Task: estimate the SevenNet-0 (machine-learned potential) result for a two-dimensional (2D) nanosheet of 1T-platinum diselenide [P-3m1] (number of layers: 1) (remark: doubtful: it includes the strain energy of another functional's geometry).
Answer: ΔE_f -0.39 eV per atom

Task: estimate the r2SCAN result for F substituting for B (site 2 of 2) in ThCr2B6 [Immm] (16.7% F).
Answer: a 3.105 Å, lattice parameter b 6.848 Å, unit-cell parameter c 8.890 Å, mean distance between the dopant and its 3 nearest neighbours 2.196 Å and change in cell volume per atom 11.31 %

Q: What does AM05 give for the (001) face of alpha-iron (d_slab = 9.8 Å)?
A: The electron work function is 3.59 eV.
Experiment gives the (001) surface of Fe (Im-3m) a work function of 4.68 eV (bcc, single crystal, (001) face).

Task: estimate the PET-OMat-S (machine-learned potential) result for Pb2SnSeTe2 [Imm2].
Answer: average volume per atom 32.9 A^3/atom